Calculated properties

Within r2SCAN+rVV10, Sc-doped polar orthorhombic Hf$_{0.5}$Zr$_{0.5}$O$_2$ (Pca2₁) with Sc on 6.25% of cation sites and charge-compensating vacancies on 1.56% of O sites (film constrained in plane to the (111) net of the polar phase, biaxially strained by +1%, own lowest-energy orientation, alloy modeled by one Hf$_{15}$Zr$_{15}$Sc$_2$O$_{63}$ SQS) is found to have an effective coordination number of Sc of 6.1, a mean interatomic distance from Sc to its bonded neighbors of 2.141 Å, an effective coordination number of Hf of 6.7, a mean interatomic distance from Hf to its bonded neighbors of 2.135 Å, an effective coordination number of Zr of 6.6 and a mean interatomic distance from Zr to its bonded neighbors of 2.147 Å.
Within HSE06-D3//r2SCAN+rVV10, ZnEt2 adsorbed on amorphous HfO2 with 6.7 F per nm² (associative (non-dissociative) adsorption at 0.84 nm⁻²) (remark: not checked against measurements; one small patch, and a learned potential made the glass; the surface is metastable, as it has a lower form; a bond of the surface opens) is found to have an adsorption energy, defined as E(adsorbate/surface) − E(surface) − E(free adsorbate) of -1.24 eV.
Within ωB97X-D3(BJ), the gas-phase reaction Hf(CH3)2Cp2 + HOSiH2OSiH2OH → Hf(OSiH2OSiH2OH)(CH3)Cp2 + CH4 (second reactant: a molecular model of a pair of neighbouring silanols; surface modeled: silica) is found to have a Hf–C bond distance (reacting bond, first reactant) of 2.25 Å, a Mayer bond order of the reacting Hf-C bond in the first reactant of 1.07, a q$_{Hirshfeld}$(Hf) in the first reactant of 0.53 e, a H-O distance (shorter reacting bond in the second reactant) of 0.96 Å, a H-O Mayer bond order (shorter reacting bond in the second reactant) of 0.94 and a H-O distance (longer reacting bond in the second reactant) of 0.97 Å.
the CH$_2$CHCH$_2$ adsorbate on Co(0001) was studied in RPBE//rev-vdW-DF2 (remark: the same calculation in rev-vdW-DF2 missed its lab check), where its formation energy ΔE$_f$ with respect to gaseous CH$_4$ and H$_2$ equals 3.33 eV.
Within LC-ωPBE-D3(BJ)/SMD//B3LYP-D4, the aqueous reaction of water with the SiO$_2$ model cluster SiF$_3$-OSiH$_3$ that breaks the Si–O bond (microsolvated by 3 additional waters, in pure water, associative channel) (remark: this method missed its lab check) is found to have a ΔG‡(25 °C, largest rise from reactants or any earlier minimum) of 32.1 kJ/mol and a log10 of the reaction rate per bond in 1/s from the Eyring equation for pure water at 25 °C of 7.2.
one Sc atom on free-standing monolayer 1H-MoSe2 with a vacancy of one Mo and all its six Se neighbours (where it lands) was studied in r2SCAN+rVV10, where its QTAIM charge of Sc equals 1.64 e, its Hirshfeld magnetic moment of Sc equals 0.03 Bohr magnetons, its total magnetization equals 1 Bohr magnetons, its shortest Sc–Se distance d$_{min}$ equals 2.56 Å and its shortest Sc–Mo distance d$_{min}$ equals 3.04 Å.
Within r²SCAN, Cu(Ag) Σ11 (332)/[1-10] symmetric tilt grain boundary, fcc Cu host with Ag at the boundary (replacing the most tightly squeezed copper atom, one solute atom for every 1.20 nm²) (remark: this method missed its lab check) is found to have a solute segregation energy, referenced to a substitutional site in bulk Cu (negative values favour segregation) of -0.01 eV.
The reaction PH3(g) → PH2* + H* (dissociative adsorption) at the two atoms of one dimer (bare Si and bare Si) on clean Si(001)-(2×1) with one subsurface Ga atom just below the reaction site (2.36 nm² surface cell) was studied in RPBE//r2SCAN+rVV10 (remark: r2SCAN+rVV10 missed its lab check on barriers), where its E$_{TS}$ − E(separated reactants) equals -0.03 eV and its ΔE‡_rev equals 1.69 eV.